- MoSi2 [I4/mmm, No. 139], C11b-type, [001] compression, transverse and shear stresses relaxed: r2SCAN (remark: past the first instability in r2SCAN) bond distance r_Mo–Si (bond stretched most by the load, compressive strain 18%) 2.614 angstrom, bond distance r_Mo–Si (bond stretched most by the load, compressive strain 20%) 2.622 angstrom, bond distance r_Mo–Si (bond stretched most by the load, compressive strain 22%) 2.631 angstrom, bond distance r_Mo–Si (bond stretched most by the load, compressive strain 24%) 2.638 angstrom, bond distance r_Mo–Si (bond stretched most by the load, compressive strain 26%) 2.648 angstrom, bond distance r_Mo–Si (bond stretched most by the load, compressive strain 28%) 2.660 angstrom